DFT-HSE06 predicts that Li3Au3HF5 in Cm (remark: doubtful: the cell and its end members may not have kept one structure) has an enthalpy of mixing ΔH_mix from the R3̄m end members LiAuH₂ and LiAuF₂ of -52.32 meV atom⁻¹.